First-principles data

formula; symmetry; case; theory; result
AgZn3InS5; P1; H interstitial (H_i); r2SCAN, against HSE06's band edges; "position of the defect's donor level below E_CBM 0.49 eV; depth of the deepest CTL from the closest band edge 0.49 eV; energy of the defect's acceptor level (E_VBM = 0) 1.92 eV; defect formation energy of interstitial hydrogen in the +1 charge state for EF at the top of the valence band -0.01 eV"
Pt3Ga5Ge; C2/c; -; r2SCAN meta-GGA; magnetic moment per atom 0.00 μB per atom
V2Fe3Pt3; P4/mmm; -; r2SCAN meta-GGA; "volumetric mass density 13.17 g/cm3; ΔE vs. competing phases 71 meV/atom; cohesive energy Ec 5.43 eV per atom; total DOS at the Fermi energy 0.75 per eV per atom"
Y3InO6; Ia-3; -; r2SCAN meta-GGA; "area-averaged γ of the equilibrium crystal shape (ECS) 1.009 J m⁻²; largest {hkl} Wulff area fraction 100 %; particle flatness (Wulff model) 1; degree of elongation of the equilibrium particle shape 1; ECS sphericity 0.85; formation energy at a particle size of 5 nm -3.207 eV per atom"